First-principles data

* SrLa3Te2 (space group I4mm): PBE formation enthalpy -1.00 eV atom⁻¹
* Al₄LaLi₂ (space group R3̄m): r2SCAN net magnetization 0.00 μB/atom
* Mg2ThSiN4 (space group I-42m): PBEsol, harmonic lowest zone-centre optic phonon wavenumber calculated with PBEsol (negative when imaginary) 123 cm-1, GGA-PBEsol frequency of the top Gamma-point phonon excluding the LO shift 744 cm-1, PBEsol-calculated frequency of the lowest-lying cell-doubling phonon (negative for an unstable mode) 22 cm-1, GGA-PBEsol frequency of the leading phonon instability (negative, 0 if absent) 0 cm-1, PBEsol highest phonon frequency ω_max 859 cm-1, average phonon wavenumber in GGA-PBEsol 406 cm-1
* AcC₂CsO₆ (space group C2/c): r2SCAN net magnetization 0.00 μB/atom
* InSe₂Ta (space group P6̄m2): r2SCAN+rVV10 hyperbolic bandwidth 0.19 eV, C* (CIE L*C*h) 8, lightness index L* 68, redness (a*) 5, colour coordinate b* 6, minimum plasma frequency over polarization directions 2.94 eV
* LiNaS (space group P4/nmm): vdW-DF3-opt2 ρ 1.99 g/cc, E_hull (compound itself excluded from the hull) -12 meV/atom
* LiAgGa2S4 (space group I-4): r2SCAN cell volume per atom 20.8 Å³/atom
* Al₆P₈SiY (space group P3m1): a learned potential, at 300 K with vibrations, on a structure that the potential relaxed and DFT didn't V(300 K) from an ML potential including phonons 20.47 Å³/atom
* Er₃Th (space group Pm3̄m): r2SCAN cell volume per atom 31.1 Å³/atom
* AlBi₂BrCl₄Se₂ (space group P1̄): HSE06 calculated band gap Eg 1.83 eV
* CuGaAl (space group P4mm): r2SCAN ρ 5.82 g/cc, E_hull (compound itself excluded from the hull) 64 meV/atom, atomization energy per atom 3.55 eV atom⁻¹, N(EF) 0.21 per eV per atom
* As₂BTl (space group I4̄2d): r2SCAN formation enthalpy 0.15 eV atom⁻¹
* defect chalcopyrite zinc selenogallate (space group I4̄): DD-r2SCANH with spin-orbit coupling minimum direct energy gap less the fundamental gap with the dielectric-dependent hybrid DD-r²SCANH 0.00 eV
* VSbO5 (space group P21/m): r2SCAN+rVV10 (remark: or more) maximum eigenvalue of the hole effective-mass tensor 50 m₀
* PaPt5 (space group F-43m): r2SCAN intraband plasma energy at the r2SCAN level 3.32 eV, line resistivity at 8 nm linewidth and 300 K (square cross-section, r2SCAN) 64.1 μΩ cm, r2SCAN electron-phonon resistivity at 77 K in the Ziman approximation 7.81 μΩ cm, r2SCAN relative temperature coefficient of the electron-phonon resistivity, d(ln ρ)/dT, at 300 K 0.34 % per K, Drude scattering time τ at 300 K 12.6 fs, ρ_max/ρ_min over crystal directions in r2SCAN 1
* AgSeTl (space group Pnma): HSE06 with spin-orbit coupling offset of the lowest direct bandgap above the fundamental bandgap (HSE06 hybrid functional with spin–orbit interaction) 0.10 eV, HSE06 energy gap without minus with spin-orbit interaction 0.15 eV
* RaAc2Te3S3 (space group P21/m): r2SCAN+rVV10 net magnetization 0.00 μB/atom
* PbS₃Ti (space group Pnma): HSE06 calculated band gap Eg 1.25 eV
* BaLi₂O₈W₂ (space group P3̄): r2SCAN formation enthalpy -2.59 eV atom⁻¹
* AsRh₂SbSr (space group I4mm): r2SCAN formation enthalpy -0.81 eV atom⁻¹
* BaGe₂Zn₂ (space group I4/mmm): PBEsol lowest principal resistivity ρ_min at 300 K (phonon scattering only) 35.38 μΩ cm, maximum-to-minimum directional resistivity ratio 1.49, phonon-limited electrical resistivity at 77 K from the Ziman formula 8.17 μΩ cm, phonon-limited TCR at 300 K 0.35 % per K, Drude scattering time τ at 300 K 10.0 fs, ħω_p (PBEsol) 3.51 eV
* LiH₂PO₄ (monolithium phosphate) (space group Pna2₁): HSE06 calculated smallest direct band-gap energy Eg,dir 7.55 eV
* BeCNb (space group P6̄m2): r2SCAN ρ 6.72 g/cc, atomization energy per atom 6.20 eV atom⁻¹, N(EF) 0.372 per eV per atom
* GaGeHSr (space group P3m1): HSE06 cell volume per atom 19.2 Å³/atom